First-principles data

La$_2$PdZnAs$_2$O$_2$ in P$\bar{4}$m2 | BEEF-vdW | density of states within about 0.4 eV of the Fermi level 0.399 states/eV per atom
La$_3$O$_8$ in P$\bar{3}$1m | PBEsol+U | density of states within about 0.4 eV of the Fermi level 1.638 states/eV per atom
Zr$_4$Pd$_4$In$_2$BiSb in I$\bar{4}$ | HSE | formation energy -0.86 eV/atom
CdZn$_2$S$_3$ in Cm, point defect $\mathrm{Ag_{Cd}}$ (site 2 of 2), 1/6 substitution | HSE (remark: doubtful) | net spin moment of the cell 0.998 μB
epsilon-Ti2N in P42/mnm, (001) surface, 7.5 Å film | r²SCAN | mean distance to the nearest neighbour 2.002 Å | distance between the film's outermost nuclei 5.994 Å | shortest distance between two atoms 1.910 Å
MgLa$_2$SiO$_6$ in I4/m | rMS-RPBEl | volume 11.3 Å³/atom
HfPdZn4 in P4/mmm, neutral Pd-on-Zn antisite (8-fold site), 24-atom cell, from the pure elements | WC (remark: doubtful: it includes the strain energy of another functional's geometry) | formation energy -0.43 eV
K$_4$H$_2$ClBr in P2/m, neutral point defect $\mathrm{F_{i}}$, simulation box of 32 atoms | DFT-LDA (remark: doubtful) | net spin moment of the cell 0.000 μB | largest spin moment on one atom 0.000 μB
Cs$_2$PoCl$_2$Br$_4$ in I4/mmm | r²SCAN | hole mass (harmonic mean over directions) 1.631 m_e
YSc4Hf in Amm2, Ti substituting for Y, 1 in 6 | HSE (remark: doubtful: it includes the strain energy of another functional's geometry) | substitution energy 0.33 eV
SnGeTe$_2$ in Fdd2, (100) surface, slab thickness = 10.8 Å | DFT-LDA | ionization energy 4.84 eV
CuGePSe in R3m, (11-20) surface, 17.3 Å film | r²SCAN | calculated band gap 0.00 eV
PtAg in P4/nmm, (110) surface, slab thickness = 5.9 Å | HSE | density of states within about 0.2 eV of the Fermi level 0.390 states/eV per atom
KRbSn$_2$S$_2$O in C2/m | HSE | mean distance from O to its 2 nearest neighbours 2.009 Å | mean distance from S to its 2 nearest neighbours 2.557 Å
CeCo2La3N2Ni2 in Fmmm | SevenNet-l3i5 (machine-learned potential) | elastic Debye temperature 247.0 K
Ag in Fm-3m | r²SCAN | density of states within about 0.4 eV of the Fermi level 0.283 states/eV per atom
CuAl$_2$Se$_4$ in I$\bar{4}$2m, (101) surface, slab thickness = 4.8 Å | DFT-LDA | work function 5.95 eV
Y$_8$CP$_3$S$_4$ in R$\bar{3}$m, point defect $\mathrm{La_{Y}}$ (next to 1 C, 2 P and 3 S), 1/16 substitution | GGA-PBEsol | density of states within about 0.4 eV of the Fermi level 0.269 states/eV per atom
LiCNS in Pnma, (010) surface, slab thickness = 7.3 Å | r²SCAN (remark: doubtful: the cells may differ in a second way, such as a distortion that only some of them made, so their differences needn't come from the stated change) | calculated band gap 4.71 eV
Co3PtAl4 in P4/mmm | GGA-PBEsol | density of states within about 0.4 eV of the Fermi level 0.483 states/eV per atom
Ag$_7$AuGe$_2$Sb in Cm | r²SCAN | density 10.09 g/cm³ | mean distance to the nearest neighbour 2.853 Å | lattice constant a 15.20 Å | lattice constant b 4.147 Å | lattice constant c 6.677 Å | β of the conventional cell 107.5 °
Mg$_2$CuGa$_8$ in Cmmm, point defect $\mathrm{In_{Ga}}$ (site 1 of 3), 1/24 substitution | r2SCAN+D4 | substitution energy 0.12 eV
TiSnS2Se2 in P-3m1 | rVV10 | calculated gap between filled and empty levels 0.000 eV
CuGaAl in P4/nmm, (101) surface, 9.9 Å film | r²SCAN | work function 4.23 eV